DFT results

| formula | symmetry | functional | remark | result |
|---|---|---|---|---|
| InP(001)/Li interface | - | r²SCAN | - | interface energy E_int -2.44 J m-2 |
| film of AuBa on a-Al2O3 | - | r²SCAN | a learned potential made the glass | electrode work function (WF) after interface cleavage 2.32 eV; unrelaxed work of separation 1.75 J m-2 |
| P-3m1 HfS2(0001) on F-43m BN(110) | - | r²SCAN+rVV10 with HSE06 band edges | - | valence-band offset (HfS2 minus BN) 1.19 eV; conduction-band offset (HfS2 minus BN) -2.76 eV |
| Cu(111)/Li3TaO4(001) interface | - | r²SCAN+rVV10 with HSE06 band edges | this method failed a lab check: a barrier's change between two metals on one substrate | φBn 2.30 eV; φBp 3.86 eV |
| Cu(111)/YOF(0001) interface | - | r²SCAN+rVV10 with HSE06 band edges | this method failed a lab check: a barrier's change between two metals on one substrate | φBn 3.18 eV; φBp 3.48 eV |
| InAlTeO6 | P321 | r²SCAN+rVV10 | - | G 95 GPa; Young's modulus 244 GPa |
| Fm-3m NaCl(110) on P21/c Ag2SiS3(001) | - | r²SCAN+rVV10 | - | work of separation 0.313 J m-2; minimum distance across the interface d_min 2.65 Å; interface dipole potential -0.339 eV |
| Fm-3m NaCl(100) on P-4m2 AlInP2(100) [zincblende (110)], fit 2 | - | r²SCAN+rVV10 | - | work of separation 0.407 J m-2; minimum distance across the interface d_min 2.38 Å; interface dipole potential -1.73 eV |
| PbF2(110)/TlI(010) interface | - | r²SCAN+rVV10 with HSE06 band edges | - | valence-band offset (PbF2 minus TlI) -2.05 eV; conduction-band offset (PbF2 minus TlI) 1.13 eV |
| film of TmTl(100) on SrO(100) | - | r²SCAN+rVV10 | - | minimum distance across the interface d_min 2.18 Å; interface dipole potential 3.64 eV |
| Zn0.8125Mg0.1875O/ZnO heterostructure, pseudomorphic on ZnO(0001) | - | HSE06 with spin–orbit coupling | this method failed a lab check: barrier for holes | valence-band offset (Zn0.8125Mg0.1875O minus ZnO) -0.117 eV |
| film of TaS3(10-1) on SnO2(100) | - | r²SCAN+rVV10 | - | minimum distance across the interface d_min 2.59 Å; interface dipole potential -1.24 eV |
| tellurium trioxide | P4_2/mnm, no. 136 | HSE06 | - | smallest vertical energy difference, up to 5 eV, between the electron band and the next band near the conduction band edge in HSE06 1.50 eV |
| BeTe(110)/Os interface | - | r²SCAN with HSE06 band edges | this method failed a lab check: a barrier's change between two contacts on one III–V crystal; this method failed a lab check: a barrier's change between two nitrides or other such compounds on Si or Ge | φBn 1.46 eV; φBp 0.949 eV |
| CaSi on amorphous HfSiO4 | - | r²SCAN with HSE06 band edges | a learned potential made the glass; doubtful | φBp 5.11 eV |
| In0.0625Al0.625Ga0.3125As0.9375P0.0625/InP on In0.5Ga0.5As(001) | - | HSE06 with spin–orbit coupling | - | conduction-band offset (InP minus In0.0625Al0.625Ga0.3125As0.9375P0.0625) -0.484 eV; valence-band offset (In0.0625Al0.625Ga0.3125As0.9375P0.0625 minus InP) 0.256 eV; computed Eg(In0.0625Al0.625Ga0.3125As0.9375P0.0625) 1.62 eV; computed Eg(InP) 1.39 eV |
| film of Sb(0001) on SrCl2(111) | - | r²SCAN+rVV10 | this method failed a lab check: work of separation | work of separation 0.171 J m-2 |
| ordered Ga0.875Al0.125Sb | F-43m, no. 216 | HSE06 | - | bandgap calculated with spin–orbit coupling (SOC) 0.69 eV |
| PtSe2/Bi2Te2S heterobilayer | - | r²SCAN+rVV10 | - | binding energy Eb 14.5 meV/Å^2; vertical distance between the layers 3.48 Å; interface dipole energy 0.0963 eV |
| P4/nmm SrHBr(001) on R3m InGaZnO4(11-20) | - | r²SCAN+rVV10 with HSE06 band edges | - | valence-band offset (SrHBr minus InGaZnO4) 0.483 eV; conduction-band offset (SrHBr minus InGaZnO4) 2.27 eV |
| film of Ta2N(10-10) on ZnO(10-10) | - | r²SCAN+rVV10 | this method failed a lab check: work of separation | work of separation 2.76 J m-2 |
| film of Pt(100) on ZrAl3(001), lattice match 2 | - | r²SCAN+rVV10 | - | work of separation 5.48 J m-2; minimum distance across the interface d_min 2.37 Å; work function difference (Pt minus ZrAl3) 1.56 eV |
| Sc5Co2Bi | P4/mmm, no. 123 | r²SCAN+rVV10 | - | heat of formation -0.40 eV per atom |
| InSb0.125As0.875/GaSb heterostructure, pseudomorphic on GaSb(001) | - | HSE06 with spin–orbit coupling | - | conduction-band offset (GaSb minus InSb0.125As0.875) 0.869 eV; valence-band offset (InSb0.125As0.875 minus GaSb) -0.415 eV; computed Eg(InAs0.875Sb0.125) 0.135 eV; computed Eg(GaSb) 0.589 eV |